First-principles data

compound & space group & system & theory & result & observed \\
\hline
Na3LuCl6 & R-3 & - & PET-OMAD-S+D3(BJ) (machine-learned potential) & C44 13.19 GPa; ν_H 0.329; longitudinal wave velocity of the polycrystalline aggregate 3.459 km s⁻¹; polycrystalline transverse sound velocity 1.746 km s⁻¹; Debye temperature from elastic constants 200.9 K & - \\
L21 TiFe₂Ga & - & - & PBEsol & mean carrier speed at the Fermi energy 1.992 10⁵ m/s; electron spin polarization in an energy window around E_F -80.34 %; largest atomic spin magnetic moment 0.584 Bohr magnetons & - \\
Nb10Si7 & P-31m & - & PBEsol & electronic DOS in a window of about ±0.4 eV centered on the Fermi energy 0.487 states/eV per atom; G_VRH 117.3 GPa; Hill-averaged Young's modulus 294.6 GPa; C11 381.1 GPa; C12 121.9 GPa; C13 109.1 GPa & - \\
Al₇As₃Sb₄ & R3m, no. 160 & - & HSE06 & calculated energy gap 1.1 eV & - \\
TaRh₃ & P6₃/mmc, no. 194 & fixed TaCo₃ cell & r²SCAN & C33 1225 GPa; C44 252.2 GPa; ν_H 0.318; longitudinal wave velocity of the polycrystalline aggregate 7.895 km s⁻¹; polycrystalline transverse sound velocity 4.077 km s⁻¹; Debye temperature from elastic constants 599.5 K & - \\
MgTaCoAu & P4mm, no. 99 & - & PBEsol & electronic DOS in a window of about ±0.2 eV centered on the Fermi energy 0.777 states/eV per atom; mean carrier speed at the Fermi energy 3.343 10⁵ m/s & - \\
TiB & I4₁/amd, no. 141 & - & PET-OMat-S (machine-learned potential) & G_VRH 165.5 GPa; Hill-averaged Young's modulus 387.1 GPa; C11 381.1 GPa; C12 113.2 GPa; C13 95.76 GPa; C33 384.7 GPa & TiB (Pnma): Young's modulus 467 GPa \\
Ba2PbTe3 & P-3m1 & +2% biaxial strain in the (0001) plane & r²SCAN & E(ε) − E(0) 4.463 meV per atom; average in-plane stress (tensile positive) 0.877 GPa & - \\